Relaxed structures from a DFT study of a P vacancy near the interface of Al2O3 on In-terminated InP(001)

They can include metastable forms and reference structures, such as a clean host or a free molecule. Learned potentials proposed many of the starting structures, and made any amorphous part.

A periodic cell (Al58H2In56O98P47, charge -4, net moment 1 μB), relaxed in r2SCAN:
261
Lattice="11.8136 0 0 0 11.8136 0 0.3338 0.4991 31.6408" pbc="T T T"
In 0.544 0.046 0.118
O 7.933 10.82 0.128
In 9.064 3.087 0.236
In 11.498 6.322 0.249
In 2.802 3.304 0.305
In 6.102 0.028 0.449
In 8.951 9.214 1.008
In 2.95 8.988 1.071
P 4.58 4.812 1.486
P 7.423 1.794 1.701
P 1.496 1.685 1.793
P 10.376 4.634 1.796
P 7.319 7.485 1.8
P 10.665 10.765 1.93
P 1.389 7.31 1.972
P 4.542 10.639 2.019
In 5.84 3.28 3.136
In 8.968 0.344 3.237
In 8.878 6.104 3.3
In 2.991 0.395 3.372
In 0.257 3.294 3.418
In 3.084 5.814 3.42
In 5.988 9.034 3.4
In 0.069 9.078 3.39
P 10.325 1.85 4.728
P 7.313 4.701 4.731
P 7.468 10.654 4.704
P 4.335 2.008 4.768
P 10.425 7.53 4.809
P 4.381 7.667 4.754
P 1.525 10.645 4.797
In 2.268 3.983 5.534
In 5.873 0.402 6.082
In 11.817 0.381 6.198
In 8.838 3.279 6.206
In 0.26 5.996 6.248
In 5.836 6.183 6.235
In 8.921 9.127 6.181
In 2.975 9.171 6.262
P 1.532 1.995 7.464
P 4.238 4.672 7.514
P 4.45 10.729 7.647
P 7.341 1.805 7.667
P 10.287 4.78 7.693
P 7.358 7.716 7.653
P 1.456 7.757 7.744
P 10.334 10.673 7.662
In 2.905 0.455 8.995
In 5.802 3.339 9.028
In 8.838 0.336 9.108
In 11.81 3.259 9.052
In 2.979 6.216 9.077
In 8.834 6.259 9.134
In 5.89 9.219 9.106
In 11.797 9.234 9.162
P 4.408 1.827 10.58
P 10.331 1.818 10.586
P 1.446 4.774 10.583
P 7.336 4.766 10.576
P 4.431 7.704 10.59
P 10.332 7.715 10.64
P 7.377 10.665 10.611
P 1.472 10.757 10.574
In 5.909 0.369 12.039
In 2.922 3.3 12.031
In 8.861 3.322 12.026
In 2.895 9.175 11.981
In 11.794 0.361 12.08
In 5.911 6.247 12.076
In 11.812 6.22 12.103
In 8.838 9.18 12.082
P 4.402 10.63 13.433
P 7.404 1.859 13.528
P 4.431 4.739 13.532
P 10.276 10.7 13.545
P 1.451 1.857 13.561
P 10.342 4.724 13.608
P 1.467 7.737 13.583
P 7.411 7.678 13.604
In 2.974 0.315 14.884
In 5.901 9.246 14.936
In 8.85 0.394 15.041
In 5.883 3.263 15.025
In 2.931 6.166 15.001
In 11.664 9.148 15.014
In 11.822 3.28 15.146
In 8.896 6.192 15.117
P 1.371 10.766 16.348
P 4.596 1.543 16.422
P 4.554 7.624 16.413
P 7.189 10.859 16.448
P 10.381 1.711 16.643
P 7.399 4.63 16.607
P 1.537 4.752 16.587
P 10.415 7.602 16.647
In 2.834 9.058 17.432
In 8.724 9.202 17.472
In 3.007 2.999 17.635
In 6.26 6.46 17.945
In 0.303 0.454 18.153
In 8.805 3.034 18.151
In 5.995 0.408 18.418
In 11.988 6.103 18.441
O 1.425 7.837 18.386
O 7.257 8.123 18.579
O 1.508 2.024 18.791
O 7.769 1.399 19.135
O 4.431 3.256 19.166
H 9.534 4.076 19.328
O 2.612 10.069 19.32
O 8.597 10.212 19.379
O 3.462 5.958 19.675
O 4.283 0.617 19.763
Al 1.271 8.868 19.777
Al 7.104 9.271 19.925
O 5.579 10.163 19.861
O 0.758 4.572 19.988
Al 4.644 4.761 19.997
O 6.125 5.761 19.969
O 11.393 9.298 20.043
O 11.521 11.751 20.078
Al 1.123 2.894 20.264
Al 10.087 10.611 20.319
Al 3.934 10.764 20.305
Al 4.355 2.169 20.746
O 11.767 6.957 20.768
Al 7.956 1.369 20.941
O 11.404 2.421 21.021
O 6.237 2.113 21.126
Al 3.11 6.75 21.143
O 2.285 8.267 21.125
O 9.523 0.416 21.336
O 2.602 2.862 21.259
Al 0.467 5.472 21.443
O 7.161 8.186 21.389
Al 6.209 6.66 21.536
O 4.763 3.964 21.595
Al 10.948 8.325 21.566
O 8.521 3.011 21.709
O 9.544 9.55 21.657
Al 11.367 0.744 21.779
O 3.158 10.598 21.997
Al 10.253 3.217 22.146
Al 6.684 3.618 22.127
O 7.297 11.89 22.125
O 2.151 5.605 22.172
O 4.555 6.862 22.157
O 4.265 1.112 22.352
O 10.911 4.851 22.42
O 1.226 0.851 22.556
Al 3.069 4.016 22.605
O 6.913 5.385 22.564
Al 2.159 9.201 22.639
O 9.835 7.367 22.677
Al 8.438 8.537 22.703
O 0.342 9.035 22.721
Al 5.944 1.004 22.797
Al 8.947 11.449 22.998
Al 2.842 12.081 23.006
O 10.841 11.424 23.218
O 10.959 2.27 23.472
O 6.479 2.611 23.569
Al 10.224 5.981 23.666
O 1.593 3.672 23.771
O 2.884 8.058 23.81
O 4.145 4.679 23.888
O 8.513 9.94 23.891
Al 1.009 1.985 23.966
Al 3.8 6.499 23.976
O 7.584 7.656 24.043
Al 11.777 10.204 24.017
O 8.802 1.053 24.143
Al 7.196 5.965 24.263
O 1.795 10.299 24.27
O 2.773 1.188 24.548
O 8.907 5.145 24.455
O 11.702 6.306 24.615
O 6.127 12.178 24.57
Al 7.301 1.671 24.791
Al 1.161 5.041 24.89
O 5.294 6.785 24.872
Al 10.26 1.583 25.107
Al 2.399 8.929 25.275
Al 8.156 8.902 25.315
O 12.048 1.341 25.416
Al 5.018 4.494 25.409
O 6.758 4.705 25.429
O 2.598 5.892 25.397
O 10.987 9.521 25.432
O 6.34 9.511 25.584
O 9.443 7.536 25.771
Al 8.494 4.075 25.909
Al 11.359 7.716 25.901
O 10.194 3.27 25.985
Al 3.676 1.338 26.076
O 4.608 2.898 26.134
Al 5.399 8.108 26.068
Al 6.06 11.187 26.05
O 7.807 2.439 26.227
O 1.239 8.262 26.393
O 3.725 8.691 26.387
O 1.031 4.211 26.463
O 9.711 12.216 26.482
O 4.543 11.739 26.726
O 8.575 9.672 26.909
Al 10.257 10.469 26.913
Al 0.744 0.917 27.016
O 4.501 5.264 27.021
Al 2.615 5.024 27.17
O 11.104 6.492 27.234
O 6.573 7.395 27.233
O 2.385 1.381 27.319
Al 11.398 3.536 27.268
Al 9.338 6.598 27.264
O 12.068 11.112 27.26
O 8.654 5.002 27.44
O 6.922 12.029 27.389
Al 8.416 1.223 27.592
Al 2.598 8.021 27.776
Al 4.824 3.571 27.91
O 11.51 1.928 28.037
O 1.916 6.365 28.125
Al 5.579 6.268 28.279
Al 7.642 8.813 28.271
O 3.086 3.729 28.369
O 10.809 9.378 28.431
O 4.887 1.983 28.608
O 6.178 4.559 28.642
Al 12.081 6.081 28.623
O 4.161 7.468 28.552
O 6.047 9.633 28.592
Al 5.389 12.069 28.552
O 8.558 2.617 28.719
O 8.846 7.439 28.671
O 11.677 4.371 28.836
Al 0.415 10.31 28.804
Al 7.916 4.198 28.922
O 2.007 9.454 28.865
Al 3.069 1.858 28.971
O 9.234 12.075 29.035
O 3.691 11.857 29.352
Al 10.678 1.182 29.454
Al 5.178 8.492 29.583
Al 10.002 8.372 29.709
O 8.453 9.509 29.753
O 6.181 7.062 29.892
O 11.457 7.072 29.855
O 11.796 11.65 29.918
Al 3.034 10.416 30.014
Al 8.077 11.179 30.031
O 6.47 11.967 30.017
O 1.707 2.074 30.098
Al 0.587 3.442 30.218
O 8.224 4.807 30.576
O 10.908 2.458 30.731
O 4.183 9.284 30.743
H 4.201 2.928 30.843
O 1.321 4.711 31.174
O 10.386 8.48 31.444
O 2.092 10.701 31.449
In 6.862 6.158 31.637

A periodic cell (Al58H2In56O98P47, charge -1), relaxed in r2SCAN:
261
Lattice="11.8136 0 0 0 11.8136 0 0.3338 0.4991 31.6408" pbc="T T T"
In 6.466 5.712 0.004
In 0.5 0.097 0.095
O 7.925 10.871 0.11
In 9.015 3.073 0.165
In 2.853 3.22 0.158
In 11.415 6.496 0.2
In 6.095 0.059 0.451
In 2.974 9.111 1.044
In 8.912 9.277 0.999
P 4.53 4.735 1.48
P 7.433 1.808 1.735
P 10.323 4.718 1.654
P 1.612 1.664 1.777
P 1.332 7.472 1.83
P 7.346 7.48 1.804
P 10.663 10.777 1.941
P 4.587 10.664 2.088
In 0.394 3.529 3.002
In 2.659 5.651 3.09
In 5.851 3.301 3.15
In 9.044 0.404 3.259
In 8.911 6.102 3.305
In 2.997 0.372 3.436
In 5.923 8.915 3.408
In 0.055 9.09 3.4
P 10.571 1.994 4.636
P 7.381 4.654 4.733
P 4.236 7.404 4.652
P 7.497 10.59 4.69
P 4.361 2 4.827
P 10.531 7.43 4.829
P 1.572 10.582 4.821
In 5.93 0.327 6.128
In 11.856 0.348 6.147
In 8.953 3.229 6.174
In 2.642 3.611 6.247
In 5.88 6.147 6.17
In 3.023 9.035 6.223
In 8.984 9.057 6.172
In 0.395 5.815 6.27
P 7.459 1.732 7.644
P 7.409 7.642 7.626
P 4.504 10.596 7.63
P 10.403 10.618 7.629
P 1.519 1.765 7.686
P 4.463 4.701 7.722
P 10.386 4.679 7.716
P 1.534 7.626 7.735
In 8.913 0.241 9.123
In 3.012 0.258 9.104
In 5.969 3.204 9.121
In 8.901 6.191 9.118
In 5.971 9.133 9.123
In 11.851 9.137 9.128
In 11.826 3.173 9.184
In 3.039 6.194 9.201
P 4.484 1.734 10.608
P 1.507 4.703 10.628
P 7.439 4.703 10.614
P 10.388 7.645 10.626
P 1.512 10.615 10.615
P 7.447 10.586 10.628
P 10.371 1.692 10.665
P 4.528 7.653 10.661
In 2.964 9.095 12.049
In 5.984 0.284 12.078
In 2.99 3.223 12.06
In 8.922 3.237 12.081
In 5.995 6.164 12.135
In 11.856 6.162 12.124
In 8.91 9.098 12.101
In 11.858 0.235 12.15
P 4.468 10.566 13.467
P 1.505 1.797 13.579
P 7.455 1.784 13.562
P 4.48 4.668 13.57
P 10.396 4.665 13.624
P 7.503 7.603 13.644
P 1.514 7.659 13.612
P 10.347 10.562 13.621
In 3.032 0.263 14.896
In 2.995 6.13 15.029
In 5.987 9.184 14.953
In 8.912 0.314 15.057
In 5.935 3.19 15.061
In 11.764 9.037 15.114
In 11.841 3.207 15.159
In 8.953 6.088 15.169
P 4.632 1.484 16.447
P 4.607 7.594 16.429
P 1.414 10.749 16.364
P 7.278 10.777 16.463
P 7.423 4.581 16.636
P 1.561 4.712 16.588
P 10.403 1.661 16.653
P 10.492 7.456 16.746
In 2.968 9.124 17.441
In 8.811 9.125 17.534
In 3.03 2.94 17.647
In 6.31 6.437 17.958
In 0.317 0.427 18.174
In 8.832 2.993 18.165
In 6.031 0.35 18.448
O 1.49 7.951 18.359
In 0.47 6.163 18.463
O 7.288 8.111 18.597
O 1.494 2.024 18.779
O 7.766 1.399 19.139
O 4.415 3.306 19.153
H 9.591 4.064 19.293
O 2.658 10.147 19.307
O 8.6 10.24 19.358
O 3.334 5.973 19.668
Al 1.296 8.999 19.743
O 4.294 0.669 19.753
O 5.607 10.235 19.811
O 0.668 4.583 19.91
Al 7.117 9.292 19.918
Al 4.561 4.812 19.995
O 6.035 5.818 19.963
O 11.399 9.333 19.99
O 11.517 11.779 20.101
Al 1.086 2.905 20.238
Al 10.076 10.649 20.324
Al 3.954 10.834 20.324
O 11.692 6.929 20.624
Al 4.344 2.219 20.739
Al 7.927 1.406 20.95
O 11.372 2.456 21.005
O 6.214 2.164 21.115
Al 3.039 6.789 21.145
O 2.229 8.314 21.098
O 2.557 2.913 21.229
O 9.493 0.438 21.333
Al 0.396 5.478 21.398
O 7.119 8.222 21.38
Al 6.155 6.704 21.537
Al 10.931 8.323 21.495
O 4.711 4.001 21.584
O 9.533 9.529 21.6
O 8.492 3.046 21.695
Al 11.336 0.787 21.802
O 3.15 10.627 21.991
Al 10.217 3.242 22.137
Al 6.65 3.659 22.12
O 2.062 5.628 22.135
O 4.492 6.891 22.138
O 7.261 11.935 22.125
O 4.235 1.153 22.335
O 10.874 4.873 22.403
O 1.203 0.885 22.548
O 6.87 5.424 22.548
Al 3.017 4.054 22.594
O 9.825 7.37 22.633
Al 2.121 9.236 22.63
Al 8.431 8.552 22.674
O 0.301 9.04 22.677
Al 5.91 1.048 22.804
Al 8.907 11.504 23.008
Al 2.818 12.115 22.996
O 10.802 11.446 23.208
O 10.929 2.28 23.448
O 6.445 2.657 23.565
Al 10.19 6.004 23.657
O 1.561 3.703 23.768
O 2.836 8.08 23.794
O 4.098 4.723 23.875
O 8.494 9.966 23.851
Al 0.991 2.014 23.963
Al 3.762 6.537 23.985
O 7.565 7.683 24.013
Al 11.726 10.203 23.982
O 8.765 1.103 24.148
Al 7.162 5.998 24.249
O 1.741 10.311 24.241
O 8.869 5.17 24.443
O 2.745 1.209 24.54
O 6.097 0.409 24.57
O 11.664 6.332 24.608
Al 7.261 1.723 24.797
Al 1.127 5.074 24.888
O 5.266 6.826 24.857
Al 10.23 1.626 25.105
Al 8.124 8.936 25.281
Al 2.35 8.951 25.264
O 12.016 1.398 25.413
Al 4.977 4.527 25.396
O 6.718 4.744 25.421
O 2.561 5.93 25.397
O 10.945 9.543 25.411
O 6.31 9.543 25.562
O 9.399 7.566 25.757
Al 8.454 4.116 25.906
Al 11.314 7.741 25.89
O 10.156 3.308 25.988
Al 6.04 11.219 26.042
Al 3.654 1.363 26.063
O 4.568 2.934 26.122
Al 5.357 8.15 26.051
O 7.764 2.483 26.242
O 1.193 8.292 26.393
O 3.68 8.717 26.375
O 9.681 0.45 26.481
O 0.999 4.247 26.467
O 4.521 11.766 26.716
O 8.532 9.715 26.877
Al 10.218 10.508 26.88
Al 0.717 0.953 27.001
O 4.458 5.295 27.016
Al 2.577 5.053 27.172
O 11.053 6.512 27.221
O 6.511 7.445 27.243
O 12.033 11.15 27.238
O 2.359 1.409 27.304
Al 11.366 3.574 27.266
Al 9.287 6.633 27.25
O 8.602 5.038 27.443
O 6.901 12.056 27.394
Al 8.381 1.272 27.593
Al 2.553 8.051 27.765
Al 4.788 3.599 27.897
O 11.499 1.968 28.045
O 1.875 6.395 28.128
Al 7.585 8.865 28.231
Al 5.519 6.305 28.275
O 3.053 3.754 28.384
O 10.756 9.425 28.398
Al 5.363 12.084 28.535
O 4.866 2.005 28.58
Al 12.034 6.119 28.604
O 4.111 7.508 28.559
O 8.785 7.484 28.649
O 5.992 9.693 28.577
O 8.52 2.663 28.749
O 6.123 4.602 28.653
O 11.651 4.406 28.849
Al 0.372 10.34 28.774
Al 3.053 1.861 28.943
Al 7.857 4.242 28.919
O 1.959 9.485 28.869
O 9.2 12.12 29.03
O 3.664 11.887 29.326
Al 10.655 1.2 29.435
Al 5.135 8.541 29.569
Al 9.932 8.438 29.661
O 8.391 9.555 29.725
O 11.394 7.126 29.82
O 6.119 7.1 29.915
O 11.764 11.669 29.912
Al 2.991 10.46 29.989
Al 8.038 11.224 30.009
O 6.429 12.007 30.031
O 1.709 2.077 30.113
Al 0.586 3.456 30.196
O 8.137 4.837 30.604
O 10.905 2.461 30.737
O 4.155 9.347 30.735
H 4.316 2.819 30.807
O 1.361 4.65 31.205
O 10.332 8.581 31.395
O 2.099 10.802 31.45

A periodic cell (Al58H2In56O98P47, charge +2, net moment 1 μB), relaxed in r2SCAN:
261
Lattice="11.8136 0 0 0 11.8136 0 0.3338 0.4991 31.6408" pbc="T T T"
In 6.441 5.71 0.012
In 0.568 0.083 0.063
O 7.894 10.841 0.126
In 2.793 3.373 0.197
In 11.544 6.252 0.162
In 6.032 11.79 0.431
In 8.935 9.206 0.866
In 2.936 8.92 1.035
P 10.177 4.613 1.593
P 4.487 4.798 1.589
P 7.403 1.737 1.653
P 1.628 1.714 1.796
P 7.32 7.485 1.751
P 10.669 10.758 1.826
P 1.38 7.229 1.973
P 4.503 10.58 2.024
In 11.529 2.901 2.824
In 8.942 0.257 3.146
In 5.898 3.254 3.059
In 8.809 6.055 3.227
In 5.952 8.958 3.339
In 0.092 9.091 3.261
In 3.003 0.306 3.404
In 3.001 5.785 3.519
P 10.338 7.604 4.645
P 7.47 10.582 4.648
P 4.533 1.837 4.698
P 10.338 1.766 4.725
P 7.326 4.656 4.709
P 4.4 7.572 4.782
P 1.536 10.566 4.776
In 2.974 3.576 5.819
In 5.994 0.291 6.128
In 0.084 0.318 6.175
In 8.847 3.248 6.158
In 5.962 6.19 6.242
In 3.035 9.143 6.229
In 8.933 9.16 6.171
In 11.663 6.405 6.393
P 1.614 1.931 7.454
P 4.459 4.686 7.634
P 4.521 10.647 7.639
P 10.42 10.629 7.64
P 7.451 1.733 7.659
P 10.371 4.676 7.656
P 1.558 7.672 7.714
P 7.467 7.689 7.658
In 3.019 0.388 9.009
In 8.941 0.273 9.132
In 0.118 3.217 9.082
In 5.95 3.218 9.103
In 3.035 6.137 9.146
In 8.925 6.213 9.147
In 5.972 9.16 9.128
In 11.856 9.173 9.17
P 1.559 10.691 10.538
P 4.481 1.766 10.599
P 10.438 1.767 10.57
P 1.516 4.717 10.614
P 7.46 4.701 10.572
P 4.509 7.641 10.579
P 10.413 7.655 10.644
P 7.454 10.619 10.604
In 2.982 9.12 11.982
In 5.997 0.307 12.069
In 11.888 0.291 12.08
In 3 3.244 12.069
In 8.97 3.253 12.05
In 6.014 6.186 12.065
In 11.88 6.169 12.145
In 8.9 9.129 12.092
P 4.485 10.562 13.423
P 7.492 1.805 13.528
P 4.546 4.68 13.513
P 10.345 10.652 13.529
P 1.518 1.804 13.567
P 10.413 4.673 13.631
P 7.464 7.637 13.599
P 1.544 7.698 13.574
In 3.049 0.244 14.868
In 3.101 6.184 14.949
In 11.756 9.127 15.013
In 5.964 9.194 14.978
In 8.925 0.336 15.069
In 5.992 3.223 15.051
In 8.945 6.144 15.126
In 11.782 3.126 15.173
P 1.413 10.769 16.335
P 4.765 1.386 16.376
P 1.798 4.518 16.398
P 4.567 7.636 16.487
P 7.256 10.812 16.457
P 7.469 4.607 16.626
P 10.451 7.617 16.583
P 10.423 1.603 16.723
In 2.871 9.14 17.52
In 8.823 9.174 17.603
In 3.125 2.696 17.661
In 6.341 6.453 17.939
In 8.844 2.976 18.195
In 0.398 0.323 18.276
O 1.42 7.833 18.345
In 6.032 0.313 18.54
In 1.475 5.806 18.47
O 7.275 8.142 18.601
O 1.483 2.035 18.796
O 7.75 1.394 19.168
O 4.406 3.306 19.162
H 9.531 4.056 19.347
O 2.475 10.129 19.328
O 8.52 10.286 19.401
O 4.22 0.673 19.742
O 3.275 5.954 19.7
Al 1.072 8.694 19.845
O 5.522 10.237 19.784
O 5.981 5.869 19.947
Al 7.049 9.307 19.935
O 11.224 9.32 19.945
O 0.687 4.608 19.967
Al 4.573 4.797 20.013
O 11.501 11.774 20.17
Al 1.08 2.901 20.281
Al 3.824 10.818 20.295
Al 10.015 10.698 20.355
Al 4.331 2.209 20.778
O 11.914 7.142 20.784
Al 7.912 1.42 20.987
O 11.354 2.481 21.013
O 6.197 2.167 21.134
O 2.332 8.347 21.094
O 2.563 2.916 21.244
Al 3.057 6.804 21.236
O 9.476 0.479 21.365
Al 0.397 5.571 21.419
O 7.095 8.25 21.395
Al 6.17 6.71 21.548
O 4.705 4.016 21.596
Al 10.872 8.412 21.563
O 8.472 3.066 21.722
O 9.484 9.639 21.688
Al 11.309 0.822 21.852
O 3.129 10.663 21.993
Al 10.204 3.285 22.141
O 7.24 11.934 22.146
Al 6.657 3.658 22.152
O 2.079 5.627 22.164
O 4.52 6.866 22.161
O 4.222 1.169 22.363
O 10.848 4.937 22.364
O 1.19 0.912 22.571
Al 3.014 4.051 22.622
O 6.877 5.43 22.554
O 9.787 7.42 22.629
O 0.308 9.157 22.643
Al 2.132 9.268 22.623
Al 8.383 8.602 22.717
Al 5.894 1.04 22.843
Al 8.892 11.5 23.034
Al 2.802 12.127 23.019
O 10.782 11.501 23.278
O 10.913 2.312 23.451
O 6.421 2.658 23.596
Al 10.164 6.045 23.652
O 1.549 3.718 23.774
O 2.831 8.081 23.782
O 4.097 4.707 23.906
O 8.462 9.992 23.918
Al 0.979 2.037 23.98
Al 3.761 6.53 24.036
O 7.554 7.699 24.04
Al 11.745 10.26 24.007
O 8.735 1.116 24.169
Al 7.133 6.017 24.268
O 1.764 10.334 24.259
O 8.865 5.192 24.45
O 6.07 0.417 24.613
O 2.737 1.214 24.568
O 11.654 6.363 24.583
Al 7.24 1.73 24.84
Al 1.108 5.098 24.878
O 5.282 6.839 24.863
Al 10.215 1.615 25.101
Al 8.12 8.942 25.33
Al 2.359 8.955 25.258
O 12.005 1.409 25.421
Al 4.997 4.447 25.396
O 6.721 4.729 25.419
O 2.545 5.947 25.393
O 10.952 9.552 25.41
O 6.321 9.549 25.618
O 9.399 7.58 25.769
Al 8.456 4.118 25.899
Al 11.317 7.758 25.885
O 10.145 3.298 25.989
Al 3.652 1.328 26.083
Al 5.374 8.146 26.07
Al 6.045 11.22 26.083
O 4.588 2.879 26.155
O 7.757 2.492 26.287
O 1.201 8.299 26.393
O 3.691 8.715 26.367
O 9.68 0.452 26.506
O 0.991 4.255 26.452
O 4.526 11.754 26.783
O 8.552 9.706 26.934
Al 10.224 10.503 26.892
Al 0.718 0.939 26.994
O 4.451 5.259 26.99
Al 2.579 5.044 27.144
Al 11.369 3.556 27.245
O 11.058 6.505 27.197
Al 9.293 6.625 27.248
O 12.029 11.139 27.234
O 2.357 1.38 27.329
O 6.539 7.42 27.252
O 8.599 5.033 27.442
O 6.9 12.067 27.433
Al 8.384 1.279 27.623
Al 2.569 8.043 27.747
Al 4.765 3.586 27.91
O 11.521 1.961 28.054
O 1.9 6.384 28.11
Al 5.519 6.282 28.248
Al 7.646 8.832 28.291
O 3.022 3.744 28.378
O 10.795 9.388 28.42
O 4.133 7.497 28.53
O 6.103 4.586 28.639
Al 12.059 6.099 28.551
Al 5.35 12.111 28.558
O 4.843 2.02 28.658
O 8.828 7.448 28.683
O 6.074 9.649 28.661
O 8.508 2.667 28.825
O 11.643 4.396 28.828
Al 0.41 10.309 28.752
Al 7.829 4.252 28.895
O 1.994 9.471 28.866
Al 3.033 1.858 28.957
O 9.211 12.111 29.058
Al 10.694 1.153 29.424
O 3.652 11.887 29.392
Al 5.149 8.501 29.574
Al 10.02 8.363 29.689
O 11.48 7.083 29.81
O 8.482 9.52 29.806
O 6.099 7.045 29.923
O 11.829 11.652 29.895
Al 3 10.43 30.018
Al 8.039 11.192 30.009
O 6.43 11.987 30.03
O 1.729 2.112 30.175
Al 0.561 3.46 30.172
O 8.076 4.845 30.594
O 10.917 2.429 30.723
O 4.148 9.284 30.744
H 4.3 3.039 30.858
O 1.263 4.717 31.202
O 10.4 8.398 31.448
O 2.095 10.715 31.499
In 9.236 3.44 31.627
